Zn4S3Te (I-42m) by GGA-PBEsol -> bulk modulus B$_{0}$ 70 GPa
trigonal Li$_{14}$MnCuO$_{9}$ (P3) by GGA-PBEsol -> enthalpy of formation -1.69 eV/atom
orthorhombic ZrZnInAl (Pmmm) by r²SCAN -> lattice constant a 4.138 Å, unit-cell parameter b 4.167 Å, lattice constant c 4.254 Å
orthorhombic W$_{2}$SeTe$_{3}$ (Pmc2$_{1}$), 2D sheet, 2-layer-thick film by HSE06 (remark: doubtful) -> CBM depth below vacuum 3.37 eV
CaLa6Te8 (I4/mmm), neutral Ca interstitial, 30-atom cell, from the pure elements by LDA (remark: doubtful: it includes the strain energy of another functional's geometry) -> formation energy E$_{f}$ -1.80 eV
Ga16TaTe15 (P3m1) by r²SCAN+D3(BJ) -> lattice constant a 8.107 Å, lattice constant c 16.05 Å
orthorhombic Ru$_{2}$AgCu$_{3}$(010) surface (Amm2), 3.8 Å thick by GGA-PBEsol -> electronic DOS in a window of about ±0.2 eV centered on the Fermi energy 1.668 states/eV per atom
rhombohedral tricalcium tungstate (Ca$_{3}$WO$_{6}$) (R$\bar{3}$), S-on-O substitution (site 2 of 2), on 1 of 24 sublattice sites by HSE06 -> ΔE$_{sub}$ 2.92 eV
Ti2Pd3Te8Se2 (P3m1), neutral Te-on-Pd antisite (site 3 of 3), 45-atom cell, from the pure elements by MACE-MPA-0 (machine-learned potential) (remark: doubtful: it includes the strain energy of another functional's geometry) -> formation energy E$_{f}$ 1.49 eV
Pt4Cu (I4/m) by CHGNet 0.3.0 (machine-learned potential) -> volume 15.0 A^3/atom
orthorhombic Cr$_{4}$Ni(010) surface (Fmmm), 7.7 Å thick by r²SCAN -> surface energy γ 3.26 J/m^2
tetragonal TiNi$_{3}$Al$_{4}$(100) surface (I4/mmm), 7.7 Å thick by HSEsol -> electronic DOS in a window of about ±0.2 eV centered on the Fermi energy 0.377 states/eV per atom, spin polarization near the Fermi level -8.48 %, maximum spin magnetic moment on a single atom 1.438 μB
tetragonal YOs$_{2}$Si$_{2}$ (I4/mmm), neutral interstitial Os, 25-atom supercell by r²SCAN -> maximum host-atom displacement 0.619 Å
In3Al3S2Te4 (Cm) by r²SCAN (remark: doubtful: it includes the strain energy of another functional's geometry) -> enthalpy of formation -0.55 eV/atom
trigonal Sr$_{2}$Ag$_{6}$In (P$\bar{3}$m1) by GGA-PBEsol -> volume 22.3 A^3/atom
orthorhombic YAgSe$_{2}$(001) surface (P2$_{1}$2$_{1}$2$_{1}$), 6.8 Å thick by HSE03 -> calculated smallest direct gap 3.158 eV